Computed values

HISS gives oxygen vacancy (V_O) close to the interface between amorphous HfO₂ and amorphous InGa₃Zn₂O₈ (a-InGa₃Zn₂O₈ side, 0.7 Å from interface 2, local coordination 1 Ga + 1 Hf + 1 Zn) (remark: one site in one model; one charge is only metastable; the glass itself may hold the carrier; not converged with the cell's size; a lower structure may be missing; the same calculation in HSE06 missed its lab check) a (+2/+1) charge transition level above the VBM of amorphous InGa₃Zn₂O₈ of 4.65 eV and a (+2/0) charge transition level above the VBM of amorphous InGa₃Zn₂O₈ of 3.92 eV.
HSE06 hybrid DFT gives O vacancy decorated with 2 H atoms near the amorphous Al₂O₃/amorphous InGa₃Zn₂O₈ interface (distance from interface 1 into the amorphous Al₂O₃: 1.2 Å) (remark: one site in one model; one charge is only metastable; includes a wider rearrangement of the stack; this method missed its lab check) a (+2/+1) charge transition level above the VBM of amorphous InGa₃Zn₂O₈ of 4.63 eV.